{"compound": "tetragonal RbLiTe (rubidium lithium telluride)", "space_group": "P4/nmm", "system": "Cs substituting for Rb (Cs_Rb), substituted fraction x = 1/16", "method": "r2SCAN meta-GGA", "unit-cell parameter a [angstrom]": 4.966, "lattice parameter c [angstrom]": 7.981, "mean distance between the dopant and its 14 nearest neighbours [angstrom]": 3.961, "ΔV/V (per-atom volumes) [%]": 0.672}
{"compound": "TiW2AgAl5", "space_group": "Fmm2", "system": "(010) surface, 13.5 Å film", "method": "DFT (PBEsol)", "calculated electronic band gap [eV]": 0.00}